Calculated properties

Compound, System, Theory, Remark, Energy of the transition state relative to the neutral passivated site alone and H2O in the gas [eV]
Si₂Ge-back-bonded Ge dangling bond near the interface of SiO2 with strain-free Si0.5Ge0.5(001), "1.4 Å into the Si0.5Ge0.5 from interface 1, total charge 0, reaction: Ge-Cl + H2O → Ge-OH + HCl", r²SCAN, "one path at one site in one model; an end point may not be fully relaxed; more than one step, with one saddle converged; not checked against measurements", 0.89
Ga dangling bond back-bonded to three N atoms near the interface of SiO2 on the polar faces of Al0.25Ga0.75N, "0.6 Å into the Al0.25Ga0.75N from interface 1, the metal face, (0001), of Al0.25Ga0.75N against SiO2, total charge 0, reaction: among the atoms of Ga-H + H2O, a step that breaks Ga-H, Ga-O and O-H and forms Al-O, Ga-O and H-H", RPBE, one path at one site in one model; a more direct path may be much lower; may include a change elsewhere in the stack; not checked against measurements, 0.52
Ga dangling bond backed by two As atoms and one O atom near the Al2O3 interface with the cation-terminated (001) face of In0.5Ga0.5As, "0.5 Å into the In0.5Ga0.5As from interface 2, the lower cation-terminated (001) face of In0.5Ga0.5As against Al2O3, total charge 0, reaction: Ga-F + H2O → Ga-OH + HF", r²SCAN, "one path at one site in one model; an end point may not be fully relaxed; more than one step, with one saddle converged; not checked against measurements", 0.63
Ge dangling bond bonded to two O atoms and one Ge atom near the interface between GeO2 and Ge(001) in model 2, "1.1 Å into the amorphous GeO2 from interface 1, total charge 0, reaction: Ge-H + H2O → Ge-OH + H2", HISS, "one path at one site in one model; an end point may not be fully relaxed; more than one step, with one saddle converged; not checked against measurements", 1.55
interfacial Si dangling bond (O₂Si back-bonds) at the Si(110)/SiO2 interface, "1.4 Å into the amorphous SiO2 from interface 1, total charge 0, reaction: Si-F + H2O → Si-OH + HF", r²SCAN+rVV10, one path at one site in one model; a route with other bond changes is lower; not checked against measurements, 1.18